AuScSSe (space group #160) | GGA-PBEsol (remark: doubtful: it includes the strain energy of another functional's geometry) | formation energy per atom: -1.0 eV per atom
In₃Ag₅Se₄ (space group #8) | MACE-MPA-0 (machine-learned potential) | formation energy per atom: -0.1 eV per atom
Al5InN6 (space group P4/mmm) | DFT-LDA | formation energy per atom: -1.2 eV per atom
Ga₂AlAs₂Sb (space group #44) | r²SCAN | formation energy per atom: -0.4 eV per atom
Ta₂Nb₂CN₃ (space group #187) | SevenNet-l3i5 (machine-learned potential) | formation energy per atom: -0.7 eV per atom
PbGe₄S₅ (space group #139) | vdW-DF-C09 | formation energy per atom: -0.6 eV per atom
FeCo₂Ni (space group #123) | r²SCAN (remark: doubtful: it includes the strain energy of another functional's geometry) | formation energy per atom: 0.0 eV per atom
ScAlN₂ (space group #12) | GGA-PBEsol | formation energy per atom: -1.6 eV per atom
cubic SrSnO₃ | GGA-PBE | formation energy per atom: -2.2 eV per atom
CdZn₃S₂Se₂ (space group #156) | PET-OMAD-S (machine-learned potential) | formation energy per atom: -0.7 eV per atom
SnGe₃SSe₃ (space group #6) | DFT-LDA (remark: doubtful: it includes the strain energy of another functional's geometry) | formation energy per atom: -0.3 eV per atom
Zr₂CN (space group #12) | PET-OMAD-S (machine-learned potential) | formation energy per atom: -1.5 eV per atom